First-principles data

At the HSE06 level, MgCaAuAg intermetallic (#216) shows a density of states N(E) averaged over approximately EF ± 0.2 eV of 0.375 states/eV per atom, a mean carrier speed at the Fermi energy of 10.02 10⁵ m/s, a shear modulus (VRH average) of 12.66 GPa, a Young's modulus (Voigt–Reuss–Hill average) of 35.24 GPa, a single-crystal elastic constant C11 of 73.45 GPa and a single-crystal elastic constant C12 of 44.30 GPa. According to HISS+SOC, CHfNV (#129) has a density of states N(E) averaged over approximately EF ± 0.2 eV of 0.268 states/eV per atom.